Simulation summary

compound & space group & case & method & formation energy [eV] \\
\hline
VCuRb2Te4 & #70 & neutral vacant Cu site, Cu-rich & r2SCAN+rVV10 & 1.2 \\
CuLaBaTe3 & #62 & neutral vacant Te site, Te-rich & DFT (r2SCAN) & 3.6 \\
InScO3 & #73 & neutral vacant O site, O-rich & DFT (r2SCAN) & 4.8 \\
PtBaSi3 & #107 & neutral vacant Ba site, Ba-rich & DFT (r2SCAN) & 3.6 \\
Cu2La2SrO7 & #107 & neutral vacant O site, O-rich & DFT (r2SCAN) & 0.9 \\
Li2BaTa2O7 & I4/mmm & neutral O vacancy, O-rich & DFT (r2SCAN) & 5.6 \\
PbBe4TiO7 & F-43m & neutral O vacancy, O-rich & DFT (r2SCAN) & 6.6 \\
schafarzikite-type MnSb2O4 & - & neutral vacant O site, O-rich & r2SCAN+U & 4.0 \\
Y2BaO2 & #139 & neutral vacant O site, O-rich & r2SCAN+rVV10 & 6.9 \\
NiAlO5As & #62 & neutral vacant O site, O-rich & r2SCAN+U & 2.7 \\
LiBTeO5 & #14 & neutral vacant O site, O-rich & DFT (r2SCAN) & 2.3 \\
Na2Tl5Ag3Mg2Hg2S14 & C222 & neutral Ag vacancy, Ag-rich & DFT (r2SCAN) & 1.5 \\